| Compound | Symmetry | System | Theory | E_vac − E_VBM [eV] |
|---|---|---|---|---|
| (11-20) CsRbI2 surface | R-3m, No. 166 | 10.8 Å thick film | HSE06@PBE | 5.91 |
| (10-10) Sn3STe2 surface | P-3m1, No. 164 | 15.0 Å thick film | DFT (LDA) | 4.48 |
| γ-indium monoselenide | - | two-dimensional structure, layer count 3 | HSE06@PBE | 5.86 |
| potassium hexafluorotitanate (K2TiF6) | P-3m1, No. 164 | (10-10)-oriented surface, 9.9 Å thick film | r2SCAN+D3(BJ)-ATM | 7.85 |